DFT results

Calculations on SrZnF$_5$ [C2/c] with DFT-r2SCAN yield a wavenumber of the lowest-lying optical phonon at the Brillouin zone centre (negative if imaginary) of 12.47 cm⁻¹.
With DFT-PBEsol, we obtain for Ti$_2$VSn [Ama2] an atomic volume of 16.4 Å³/atom.
With HSE03, we obtain for In$_4$PAsSb$_2$ [Pmm2] (-0.5% biaxial strain in the (001) plane) a theoretical min. direct gap of 0.181 eV.
Calculations on Al$_3$B$_3$As$_4$Sb$_2$ [P3m1] (-0.75% biaxial strain in the (0001) plane) with DFT-PBEsol yield a theoretical E$_{gap}$ of 0.00 eV.